First-principles data

According to r²SCAN+rVV10, a surface Ti atom (bonded to 8 Si, and to Cl of the adsorbate; 0.1 Å above the adsorbate-free surface's top heavy atom; one of 2 alike) beside reacted PCl3 (split into P (on Si and Ti) and 3 × Cl (on Ti)) on bare (001) surface of C54-TiSi2 (coverage 0.64 × 10¹⁴ cm⁻²) (remark: the thin slab distorts; the surface is metastable, as it has a lower form; other products may be lower) has a shortest bond length Ti-Si of 2.61 Å, a longest bond length Ti-Si of 2.95 Å and a bond length Ti-Cl (to the adsorbate) of 2.25 Å.